Task: estimate the PET-OMat-S (machine-learned potential) result for zinc blende NbN.
Answer: energy relative to the WC type structure 433.6 meV/atom

Q: What does revTPSS give for MoP (space group P6₃/mmc) (starting prototype: NiAs) (remark: doubtful: it includes the strain energy of another functional's geometry)?
A: The energy relative to the WC type structure is 51.09 meV/atom.

Q: What does PET-OMat-S (machine-learned potential) give for MoN (space group F-43m)?
A: The energy relative to the WC type structure is 245.1 meV/atom.

Task: estimate the r²SCAN result for VN (space group P6₃mc) (remark: doubtful: it includes the strain energy of another functional's geometry).
Answer: energy relative to the WC type structure 385.3 meV/atom

Task: estimate the r²SCAN result for WP (space group P6₃/mmc) (remark: doubtful: it includes the strain energy of another functional's geometry).
Answer: energy relative to the WC type structure 80.86 meV/atom